Computed values

Hf4Zr4CN7 (Cm, monoclinic), neutral interstitial oxygen atom (O_i), 48-atom supercell, elemental reference states
functional: r2SCAN
remark: doubtful
formation energy: -0.83 eV

BaPbTi2O6 (Amm2, orthorhombic), neutral oxygen vacancy (VO) (site 4 of 4), 30-atom supercell, elemental reference states
functional: BEEF-vdW
remark: doubtful: it includes the strain energy of another functional's geometry
formation energy: 5.05 eV

Hf6InAl (P4/mmm)
functional: PBEsol
density of states within about 0.4 eV of the Fermi level: 0.795 states/eV per atom

Y5Ir4Ni (110) (P4/mmm, tetragonal), film 4.7 angstroms in thickness
functional: PBEsol
surface energy: 1.25 J/m²

MgZn3S3Se (11-20) (P3m1, trigonal), film 9.7 angstroms in thickness
functional: HSE06
surface energy: 0.45 J/m²

TaW3Se6Te2 (P3m1, trigonal), antimony-for-tellurium substitution (SbTe) (next to 3 Ta), 1 out of 6
functional: HSE06+D3(BJ)
substitution energy: 0.43 eV

RuPdAs (110) (F-43m, cubic), film 10.1 angstroms in thickness
functional: PET-MAD-S 1.6 (machine-learned potential)
surface energy: 1.59 J/m²

Li3BrI2 (Imm2, orthorhombic)
functional: r2SCAN
remark: doubtful
hole mass (harmonic mean over directions): 1.225 m_e